According to r²SCAN, substitutional Ga on the Ge site (GaGe) (site 2 of 2) in Zr$_3$Ge$_3$N$_8$ [C2, No. 5] (1/6 substitution) has a net spin magnetic moment per cell of 1 μB and a largest local magnetic moment (spin contribution) of 0.197 μB.
At the AM05 level, W substituting for Sc in ScInAl2O6 [R3] (1 in 4) shows a net spin magnetic moment per cell of 2.926 μB and a largest local magnetic moment (spin contribution) of 1.301 μB.
According to r²SCAN, H substituting for O (site 3 of 3) in TiO2 [C2221] (1 in 24) has a net spin magnetic moment per cell of 0.999 μB and a largest local magnetic moment (spin contribution) of 0.154 μB.
According to DFT-LDA, a neutral C antisite on the Si site (C$_\text{Si}$) (site 3 of 3) in V$_2$Si$_3$C$_5$ [P3m1, No. 156] (simulation box of 40 atoms) (remark: doubtful) has a net spin magnetic moment per cell of 0.000 μB.
According to PBE+D3(BJ), substitutional I on the Se site (ISe) (site 1 of 3) in In$_3$GaTeSe$_3$ [P3m1, No. 156] (1/12 substitution) (remark: doubtful) has a net spin magnetic moment per cell of 0.089 μB and a largest local magnetic moment (spin contribution) of 0.006 μB.
According to GGA-PBEsol, substitutional Mg on the Zn site (MgZn) in CoZnO$_3$ [R$\bar{3}$, No. 148] (1/8 substitution) has a net spin magnetic moment per cell of 8 μB and a largest local magnetic moment (spin contribution) of 0.684 μB.
According to r²SCAN+rVV10, substitutional Sn on the vanadium site (Sn$_\text{V}$) in tetragonal lanthanum vanadate (1/6 substitution) (remark: doubtful) has a net spin magnetic moment per cell of 0.958 μB.
According to GGA-PBEsol, the neutral Zr vacancy (VZr) (site 2 of 2) in HfZr$_2$TiO$_8$ [Pm, No. 6] (simulation box of 24 atoms) (remark: doubtful: the moment doesn't fit the electron count, so bands are partly filled on this k-mesh) has a net spin magnetic moment per cell of 1.349 μB and a largest local magnetic moment (spin contribution) of 0.314 μB.